Calculated properties

tetragonal BaCaZn in #123 | r²SCAN | lattice constant a 3.928 Å | lattice constant c 14.27 Å
Heusler TiCo2Al, Ta substitutional on Co, 12.5% Ta doping | PBEsol | lattice constant a 5.862 Å | mean distance from the doped site to its 8 nearest neighbours 2.602 Å | change in volume per atom 5.289 %
Cd2In3AlO8 in R-3m | r²SCAN | lattice constant a 6.423 Å | lattice constant c 15.27 Å
cubic Sc2Ni2O7 in #227, Pt substitutional on Ni, 1-in-8 replacement | HSE06 | lattice constant a 9.470 Å | mean distance from the doped site to its 6 nearest neighbours 1.955 Å | change in volume per atom 1.824 %
orthorhombic Al3BP3As in #25, Si substitutional on P (next to 2 Al and 2 B), 1-in-12 replacement | HSE06 | lattice constant a 3.711 Å | lattice constant b 7.437 Å | lattice constant c 5.403 Å | mean distance from the doped site to its 4 nearest neighbours 2.315 Å | change in volume per atom 0.528 %
rhombohedral Co2Ni2Cu3 in #166, Pt substitutional on Ni, 12.5% Pt doping | PBEsol | lattice constant a 2.487 Å | lattice constant c 43.03 Å | mean distance from the doped site to its 12 nearest neighbours 2.506 Å | change in volume per atom 1.961 %
cubic CeAgCd2 in #225 | PBEsol | lattice constant a 7.070 Å | density 8.887 g/cm³ | mean distance to the nearest neighbour 3.061 Å | shortest distance between two atoms 3.061 Å
Heusler MnRh2Al | PBEsol | lattice constant a 5.958 Å; vs experiment: a = 6.022 Å (L2_1 Heusler)